First-principles data

With DFT-LDA, we obtain for α-Ti (P63/mmc) a wavenumber of the lowest-lying optical phonon at the Brillouin zone centre (negative if imaginary) of 116.2 1/cm.